At the HSE06-D3(BJ)//r2SCAN+rVV10 with a CCSD(T) cluster correction level, the etch step (*O)3Si(NH2) + HF(g) + HF(g) → (*O)2SiF(NH2) + *OH + HF(g) (HF breaking the Si-O back bond, with a second HF as the proton's relay) on α-cristobalite SiO2(101) surface with 4.9 NH2 groups per nm² (1.63 nm² cell) (remark: not checked against measurements; the surface is metastable, as it has a lower form) shows a co-adsorption energy of both molecules before reaction (negative if bound) of -1.28 eV, a reaction energy (from the separated reactants to the separated products) of 0.47 eV and a reaction energy (from the separated reactants to the adsorbed products, before desorption) of -0.09 eV. According to r2SCAN with semicore states, a Ga atom (bonded to 6 O at 1.84 to 2.18 Å) in amorphous Ga2O3 (defect-free, quenched sample 7) (remark: such values missed their lab check; a learned potential made the glass) has a quadrupole coupling C_Q of ⁷¹Ga of -23.8 MHz. At the ωB97M-V//ωB97X-D3(BJ) level, the gas-phase dissociation La(NEtMe)2(OH) → La(NEtMe)(OH) + NEtMe (remark: not checked against measurements) shows a bond dissociation energy at 0 K of 3.44 eV. According to RPBE//rev-vdW-DF2, the reaction Ru(CH2CHCHCH2)(PhEt)* → Ru(cyclo[C(CH2CH2)CHCHCHCHCH])(CH2CHCHCH2)* + H* on Ru(10-15) precovered with 11.8 H per nm² (1.69 nm² cell, PhEt: ethylbenzene) has an energy of the transition state relative to the gas-phase reactant of 1.55 eV. At the RPBE//r2SCAN+rVV10 level, the reaction H2S(g) → S(surface) + H2(g) on ZrN(100) surface carrying 19.1 adsorbed sulfur atoms per nm², with no adsorbates beforehand (0.84 nm² cell) (remark: not checked against measurements; a rebuilt layer, which a real surface needn't reach; the slab may be too thin) shows a mean reaction energy (from zero up to this coverage) of -0.16 eV. At the hybrid DFT (HSE06) level, a Ti–Ca defect pair (Ti_Hf–Ca_Hf) in monoclinic hafnium(IV) oxide (charge -1, spin 1/2, about C1 symmetry, nucleus: O with 3 Hf at 2.05 to 2.13 Å, 2.73 Å from the atom with the most spin) (remark: this charge is never the stable one) shows a principal ¹⁷O hyperfine value (smallest in size) of -0.45 MHz, a principal ¹⁷O hyperfine value (middle in size) of -0.58 MHz, a principal ¹⁷O hyperfine value (largest in size) of -11.3 MHz and a core-polarization part of the isotropic ¹⁷O hyperfine coupling of 2.79 MHz. At the DFT (r2SCAN) level, As on Ge's site next to Bi on Ge's site in diamond-cubic Ge [Fd-3m] (net spin 0 μB at charge +2 and 1 μB at charge +1) (remark: one charge is never the lowest (negative U); the pair isn't bound at some charges) shows a mass-weighted displacement ΔQ between the charge states (+2/+1) of 1.54 amu^½ Å and a largest displacement of an atom between the charge states (+2/+1) of 0.10 Å. At the harmonic transition-state theory on optB88-vdW//rev-vdW-DF2 level, Al(Me-amd)(CH3)* → Al(Me-amd)* + CH3* on the Al/Ru-terminated RuAl(110) surface (Me-amd: N,N'-dimethylacetamidinate) (remark: the same calculation in rev-vdW-DF2 missed its lab check on barriers) shows a log10 of the forward rate constant in s⁻¹ (200 °C) of 11.2, a log10 of the forward rate constant in s⁻¹ (300 °C) of 11.5, a log10 of the forward rate constant in s⁻¹ (400 °C) of 11.7 and a log10 of the backward rate constant in s⁻¹ (300 °C, per site at unit coverages) of 12.1. According to DD-r2SCAN, a Na atom occupying an Al lattice site in alpha-aluminum(III) oxide (net spin 2 μB at charge +2 and 3 μB at charge +1, in a metastable form at charge +1) (remark: the spin is unsure; a lower electronic state was found; such values missed their lab check) has a relaxation energy (charge +2, from the geometry of charge +1) of 1.43 eV, a Huang Rhys factor (charge +2, from the geometry of charge +1) of 16, an effective phonon energy (charge +2, along the +2/+1 configuration coordinate) of 84 meV, a relaxation energy (charge +1, from the geometry of charge +2) of 5.25 eV, a Huang Rhys factor (charge +1, from the geometry of charge +2) of 96 and an effective phonon energy (charge +1, along the +2/+1 configuration coordinate) of 53 meV. According to transition-state theory on rev-vdW-DF2//r2SCAN+rVV10, the reaction SiH3* → SiH2* + H* (decomposition of an adsorbed fragment; the group's H moves to a surface Si atom that is three or more bonds from its site) at the two atoms of one dimer (Si-SiH3 and Si-H) on otherwise clean Si(001)-2×1, with one C atom in the nearest like top site that isn't bonded to the site (2.36 nm² cell) (remark: r2SCAN+rVV10 missed its lab check on barriers; a bare dimer is flat rather than buckled in some state; a lower path may exist; a spin crossing wasn't calculated; a structure isn't fully relaxed; its electronic state is in doubt) has a log10 of the rate constant of crossing the barrier in s⁻¹ (400 °C) of 5.4, a log10 of the rate constant of crossing the barrier in s⁻¹ (600 °C) of 7.1, a log10 of the rate constant of crossing the barrier in s⁻¹ (800 °C) of 8.2 and a log10 of the rate constant of crossing the barrier in s⁻¹ (1000 °C) of 8.9. According to r2SCAN on HSE06 geometries, a vacancy–Ge defect pair (V_Al–Ge_Al) in wurtzite aluminium nitride [#186] (charge 0, spin 1, about C1 symmetry, nucleus: Al with 4 N at 1.87 to 1.90 Å, 3.17 Å from the atom with the most spin) (remark: the isotropic part lacks core polarization) has an isotropic ²⁷Al hyperfine coupling a of -13.6 MHz and an axial ²⁷Al hyperfine coupling b (A∥ = a + 2b) of 0.35 MHz. According to hybrid DFT (HSE06), a Ga vacancy with added 3 H near the interface of Al2SiO5 on GaN(0001) (3.5 Å into the GaN from interface 1, the Ga face, (0001), of GaN against Al2SiO5) (remark: one site in one model; the defect moves or rebonds away from this site; includes a wider rearrangement of the stack; not checked against measurements) has a binding energy (positive if bound) relative to 3 free H atoms (Fermi level at mid-gap of GaN) of 12.92 eV.